Computed values

Q: What does optB88-vdW give for an As-on-N substitution (As_N) in RuCd2C6N6 [P-31m] (with 16.7% arsenic)?
A: The computed widest band gap in the vicinity of the Fermi level is 2.675 eV and the computed HOMO-LUMO energy gap ΔE_HL is 2.675 eV.

Q: What does r²SCAN give for La2PdZn4Ga3 [P-4m2]?
A: The unit-cell parameter a is 4.379 Å and the cell parameter along the c axis is 10.15 Å.

Task: estimate the BEEF-vdW result for YLu3Ni16Cd4 [P-43m].
Answer: D(E) averaged from about 0.4 eV below to about 0.4 eV above E_F 0.935 states/eV per atom and mixing energy relative to YNi4Cd and LuNi4Cd in the F-43m structure 0.211 meV/atom

Q: What does r²SCAN give for the (100) surface of Ba3Al2Ge2 [Immm] (8.6 Å film)?
A: The mean NN distance is 2.909 Å, the film thickness measured between the outermost atomic centers is 7.368 Å and the shortest nearest-neighbor distance is 2.446 Å.

Task: estimate the HSE12s result for Fe5Pt2PdNi2 [Pmmm] (remark: doubtful: the cells may be in different spin or electronic states, so their differences needn't come from the stated change).
Answer: total magnetic moment per atom 1.93 μB/atom

Q: What does HSE06 give for the (100) surface of AlSnS2 [I4/mcm] (7.8 Å film)?
A: The computed E_gap is 0.00 eV.

Task: estimate the MS0 result for the Hg2Zn3S2Te3(010) surface [Imm2] (film 6.4 angstroms in thickness).
Answer: ionization potential (IP) 4.77 eV

Task: estimate the HSE06 result for Hf3TaNb2C6 [C2/m].
Answer: D(E) averaged from about 0.4 eV below to about 0.4 eV above E_F 0.248 states/eV per atom

Q: What does PET-MAD-S 1.6 (machine-learned potential) give for a neutral Sb vacancy (next to 1 Ga and 3 In) in In5GaSb6 [P2] (24-atom cell, from the pure elements)?
A: The defect formation enthalpy ΔH_f is 2.45 eV.

Q: What does PET-OMAD-S (machine-learned potential) give for a Sn-on-In substitution (Sn_In) in Pt7In [Fm-3m] (site fraction 1/4)?
A: The energy of substitution is -0.11 eV.

Q: What does HSE06 give for the Rb2NaRuF6(110) surface [Fm-3m] (film 9.0 angstroms in thickness)?
A: The total magnetic moment per atom is 0.10 μB/atom.

Task: estimate the r²SCAN result for a neutral Y-site vacancy (V_Y) in La3Y2ScTe6 [C2/m] (supercell size: 36 atoms).
Answer: average nearest-neighbor outward relaxation at the defect site -0.045 Å and max. displacement of host atoms 0.072 Å

Task: estimate the PET-OMat-S (machine-learned potential) result for Fe7Ga3 [C2/m].
Answer: E_form -0.11 eV per atom

Task: estimate the r²SCAN result for the HfAlC2(110) surface [P4/mmm] (film 9.0 angstroms in thickness) (remark: doubtful).
Answer: D(E) averaged from about 0.2 eV below to about 0.2 eV above E_F 0.542 states/eV per atom

Task: estimate the r²SCAN result for ordered Zn0.25Hg0.75Se [Cm].
Answer: avg. distance from Zn to its 4 NNs 2.499 Å and avg. distance from Hg to its 4 NNs 2.668 Å

Q: What does AK13 give for neutral vanadium on the Hf site (site 2 of 2) in Hf2TiVO8 [Pmmm] (supercell size: 36 atoms)?
A: The total magnetic moment per cell is 3.996 μB and the largest local magnetic moment (spin contribution) is 1.196 μB.

Task: estimate the r2SCAN+SOC result for the ZrGe3(001) surface [Cmcm] (film 7.6 angstroms in thickness) (remark: doubtful: it includes the strain energy of another functional's geometry).
Answer: γ_surf 0.98 J m⁻²

Task: estimate the HSEsol result for the Zr2Ir6B(111) surface [Fm-3m] (film 13.9 angstroms in thickness).
Answer: computed E_gap 0.00 eV

Task: estimate the r²SCAN result for a P-on-O substitution (P_O) (next to 1 Mg and 2 Mo) in wolframite-type MgMoO4 (with 6.25% phosphorus).
Answer: unit-cell parameter a 4.651 Å, lattice parameter b 5.945 Å, cell parameter along the c axis 5.177 Å, average distance from the impurity site to the 3 nearest atoms 2.201 Å and volumetric strain based on volume per atom 8.432 %

Task: estimate the PET-MAD-S 1.6+D3(BJ) (machine-learned potential) result for Ba2AuP [Fm-3m].
Answer: bulk modulus B 44 GPa

Q: What does SevenNet-l3i5 (machine-learned potential) give for Hg substituting for Ga in chalcopyrite CuGaSe2 [I-42d] (1 in 8)?
A: The energy of substitution is 1.28 eV.

Q: What does r²SCAN give for the CuClI(100) surface [P-1] (film 16.2 angstroms in thickness)?
A: The mean NN distance is 2.361 Å, the film thickness measured between the outermost atomic centers is 15.28 Å and the shortest nearest-neighbor distance is 2.225 Å.

Q: What does r²SCAN give for Sr2LaCoMnO7 [I4mm]?
A: The D(E) averaged from about 0.4 eV below to about 0.4 eV above E_F is 0.213 states/eV per atom, the spin polarization P close to the Fermi level is -30.72 % and the largest local magnetic moment (spin contribution) is 2.882 μB.

Task: estimate the r²SCAN result for a neutral Ti-site vacancy (V_Ti) (site 1 of 2) in Ti2NbSn [Ama2] (supercell size: 32 atoms).
Answer: D(E) averaged from about 0.4 eV below to about 0.4 eV above E_F 1.183 states/eV per atom